vdW-DF-C09 run on 2H-tin disulfide (space group P-3m1, no. 164), shear strain of +1.5% between the [11-20] and [1-100] directions finished: strain energy Es = 0.733 meV/atom, shear component of the stress tensor = 0.696 GPa
r2SCAN run on Ca2Ga4Se5S3 (space group P1) finished: conduction-band effective mass = 0.41 m_e
PET-OMat-S (machine-learned potential) run on Ti2VAlN2 (titanium vanadium aluminum nitride) (space group Imm2, no. 44) (remark: without LO-TO splitting) finished: maximum zone-center phonon frequency (no LO-TO splitting) = 668 cm-1
PBEsol run on RbMgSbBr6 (space group P312, no. 149) finished: volume per atom = 36.4 Å³/atom
PBEsol run on Al4SiC4 (space group P63mc), +0.75% uniaxial strain along [11-20] finished: εs = 15.9
PBEsol run on YCuOSe (space group P4/nmm, no. 129), at a pressure of 2.5 GPa finished: lowest ω_opt(Γ) (< 0 if imaginary) = 70.51 cm-1, average high-frequency dielectric constant = 8.160, n_avg (long-wavelength limit, mean over directions) = 2.857
r2SCAN run on KYSeS (space group C2/m) finished: hole effective mass mh* harmonically averaged over directions = 0.537 m_e, highest Γ-point phonon frequency of the simulation cell = 255.4 cm-1, ΔE_mix vs. P-3m1 KYS2 and P-3m1 KYSe2 = 6.331 meV/atom
HSE06 run on W-Mo-Ir-Al compound WMoIrAl (space group F-43m, no. 216) (remark: without LO-TO splitting) finished: maximum zone-center phonon frequency (no LO-TO splitting) = 319 cm-1
HSE06 run on Sr2YSbO6 (space group C2/m, no. 12) finished: Y-site bond length averaged over the 6 nearest neighbours = 2.223 Å
LDA (VWN) run on Mg3PtZn3Ge2 (magnesium platinum zinc germanide) (space group P-62m, no. 189) finished: DOS within ~0.2 eV of EF = 0.290 states/eV per atom
BLYP run on La6P2Se3S (space group C2, no. 5) (remark: doubtful: it includes the strain energy of another functional's geometry) finished: formation energy from the elements = -2.01 eV/atom
AM05 run on Zr-Ru-Al compound ZrRuAl (space group P-62m, no. 189) finished: DOS within ~0.2 eV of EF = 0.748 states/eV per atom
HSEsol run on KNbS3 (potassium niobium sulfide) (space group Amm2, no. 38) finished: computed lowest direct band-gap energy E_dir = 1.586 eV
SevenNet-l3i5 (machine-learned potential) run on NbRu3Si4 (niobium ruthenium silicide) (space group R3, no. 146) finished: formation energy from the elements = -0.61 eV/atom
B3LYP run on BaSiP2O8 (space group C2/m, no. 12), -3% [010] uniaxial strain finished: computed bandgap = 7.63 eV
LDA run on Sr2Cu (space group I4/mmm) (remark: doubtful) finished: DOS within ~0.2 eV of EF = 0.942 states/eV per atom, mean carrier speed at the Fermi energy = 3.967 10⁵ m/s